DFT results

indium gallium aluminum nitride (InGa2Al3N6) [P3m1], (10-10) in-plane biaxial strain of -2.4%, no out-of-plane cell relaxation by r2SCAN meta-GGA => softest optical mode frequency at q = 0 (negative if unstable) 66.15 cm⁻¹, ε∞ (isotropic average) 4.926, directionally averaged long-wavelength refractive index 2.220